Simulation summary

GaSe, 2D form, bilayer, parallel stacking, Se over Se | MVS | E$_{vac}$ − E$_{VBM}$ 6.2 eV
ordered Hf$_{0.5}$Ti$_{0.5}$Ag [No. 11], SL with (m, n) = (4, 4) | r2SCAN | average distance from Ti to its 12 nearest neighbors 2.969 Å | average distance from Hf to its 12 nearest neighbors 3.056 Å
ScNi$_{4}$Zn [No. 216] | PBEsol | volume 12 Å³ per atom
Pd$_{2}$Pb$_{2}$SeS [No. 7], SL with (m, n) = (2, 2) | rMS-RPBEl (remark: doubtful: it includes the strain energy of another functional's geometry) | formation energy from the elements -0.3 eV atom⁻¹
Fe$_{4}$Ti$_{2}$SiGe [No. 123], SL with (m, n) = (3, 3) | SCAN+rVV10 | computed bandgap 0.7 eV
Rb$_{2}$SrCaAsP [No. 6], SL with (m, n) = (2, 2) | HSE06 | effective mass of electrons 0.25 m_e
Nb2GaC [R3m] | LAK | average DOS within approximately ±0.4 eV of the Fermi level 0.337 states/eV per atom
Mg2C3 [C2/m] | M11-L | median energy of optical excitations 4.730 eV